At the r2SCAN level, selenium incorporated on the iodine sublattice ($\mathrm{Se_{I}}$) in CsGeBrI$_{2}$ (P1) (substituted fraction x = 1/14) shows an average bond length at the dopant site (2 nearest neighbors) of 2.436 Å and a volumetric strain based on volume per atom of -2.470 %.
At the PBEsol level, selenium incorporated on the oxygen sublattice ($\mathrm{Se_{O}}$) (6-fold site) in Ba$_{4}$Ir$_{2}$O$_{9}$ (P-3m1) (substituted fraction x = 1/18) shows an electronic density of states near the Fermi level (within about 0.4 eV) of 0.547 states/eV per atom, a spin polarization P close to the Fermi level of -2.44 %, a net μ$_{spin}$ per cell of 3.552 μB and a highest spin magnetic moment among all atomic sites of 0.787 μB.
At the r2SCAN level, a freestanding sheet of CoSb$_{2}$O$_{3}$Br$_{2}$ (P-1) (number of layers: 2) (remark: not the ground state) shows an ionization potential of 5.7 eV.
At the WC level, aluminum incorporated on the germanium sublattice ($\mathrm{Al_{Ge}}$) in Cs$_{2}$GeF$_{2}$Cl$_{4}$ (I4/mmm) (substituted fraction x = 1/4) (remark: doubtful) shows a net μ$_{spin}$ per cell of 0.000 μB and a highest spin magnetic moment among all atomic sites of 0.000 μB.
According to r2SCAN+rVV10, the (010) surface of Pb4O2SBr2 (C2/m) (8.1 Å film) has an ionization potential of 5.3 eV.
At the r2SCAN+D3(BJ) level, K substituting for Sr in SrV2O6 (C2/m) (1 in 6) shows a net μ$_{spin}$ per cell of 1 μB and a highest spin magnetic moment among all atomic sites of 0.201 μB.
At the PBEsol level, a (110)-oriented surface of BaYPt$_{2}$ (P4/mmm) (thickness t = 7.5 Å) shows a surface formation energy of 0.8 J m⁻².
According to MS0, a freestanding sheet of PoBiBr (P3m1) (number of layers: 2) has a conduction-band effective mass of 0.22 m0.
At the r2SCAN+rVV10 level, tin incorporated on the germanium sublattice ($\mathrm{Sn_{Ge}}$) in germanium(II) fluoride (P2$_{1}$2$_{1}$2$_{1}$) (12.5% Sn substitution) shows a cell parameter a of 4.531 Å, a length of lattice vector b of 5.132 Å, a length of lattice vector c of 8.011 Å, an average bond length at the dopant site (2 nearest neighbors) of 2.152 Å and a volumetric strain based on volume per atom of 1.810 %.
According to LDA, a (110)-oriented surface of SrAuBi (F-43m) (thickness t = 7.5 Å) has an electron affinity (EA) of 3.5 eV.
At the EV93 level, a (100)-oriented surface of Pb$_{5}$S$_{3}$Se$_{2}$ (C2/m) (thickness t = 12.2 Å) shows an ionization potential of 4.5 eV.
At the PBEsol level, a neutral nickel vacancy ($\mathrm{V_{Ni}}$) in ZrNbNi$_{2}$Ge$_{4}$ (P4mm) (32 atoms per supercell) shows an electronic density of states near the Fermi level (within about 0.4 eV) of 0.569 states/eV per atom, a net μ$_{spin}$ per cell of 0.000 μB and a highest spin magnetic moment among all atomic sites of 0.000 μB.
At the HSE06 level, a neutral tellurium vacancy ($\mathrm{V_{Te}}$) (3-fold site) in BiTeO$_{4}$ (Cc) (24 atoms per supercell) shows a theoretical largest spacing between adjacent energy levels near the Fermi level of 1.294 eV and a theoretical E$_{LUMO}$ − E$_{HOMO}$ of 1.271 eV.
At the HSE12s level, the (11-20) surface of Sr2AgO2Br (R-3m) (4.0 Å film) shows an electron affinity (EA) of 1.5 eV.
At the HSE06 level, a neutral Ta-on-Fe antisite in Ta3Fe (Pm-3n) (32-atom cell, Fe-rich) (remark: doubtful: it includes the strain energy of another functional's geometry) shows a formation enthalpy of -1.0 eV.
At the TASK level, Ti$_{2}$Pt$_{2}$GaSb (I-42d) (remark: doubtful) shows a conduction-band effective mass of 0.65 m0.
At the HSE12s level, TaNbPdS$_{6}$ (Cm) (remark: doubtful) shows a theoretical band gap E$_{g}$ of 0.3 eV.
According to PBEsol, a (001)-oriented surface of Sc$_{2}$InN$_{3}$ (Cmcm) (thickness t = 6.8 Å) has a surface formation energy of 1.1 J m⁻².
According to HSEsol, iron incorporated on the magnesium sublattice ($\mathrm{Fe_{Mg}}$) in MgTi$_{2}$O$_{4}$ (I4$_{1}$/amd) (substituted fraction x = 1/4) has a net μ$_{spin}$ per cell of 3.998 μB and a highest spin magnetic moment among all atomic sites of 3.501 μB.
At the BEEF-vdW level, a freestanding sheet of ZrSn$_{2}$Se$_{6}$ (R-3) (1-layer-thick film) shows an ionization potential of 6.4 eV.
According to HSE06, a (110)-oriented surface of Hf$_{2}$MnRh (P4/mmm) (thickness t = 4.5 Å) (remark: doubtful: it includes the strain energy of another functional's geometry) has a surface formation energy of 1.7 J m⁻².
According to SevenNet-0 (machine-learned potential), PtSnS (Pca21) (remark: without LO-TO splitting) has a top zone-centre optical mode of 283 cm-1.
At the MS-PBEl level, V6IrAl (Pm-3) shows an electronic density of states near the Fermi level (within about 0.4 eV) of 0.891 states/eV per atom.
At the optPBE-vdW level, lead incorporated on the germanium sublattice ($\mathrm{Pb_{Ge}}$) in Sn$_{4}$GeTe$_{5}$ (I4) (substituted fraction x = 1/4) shows a theoretical largest spacing between adjacent energy levels near the Fermi level of 0.631 eV and a theoretical E$_{LUMO}$ − E$_{HOMO}$ of 0.631 eV.